Within r2SCAN, Mo substituting for Ni at the Σ9 (221)[1-10] symmetric tilt grain boundary in CsCl-type NiAl (substituting for Ni 2.7 Å from the boundary plane, one solute atom per 0.74 nm²) (remark: not checked against measurements) is found to have an energy of the segregated solute minus that of the solute on a substitutional site in bulk NiAl of 0.42 eV.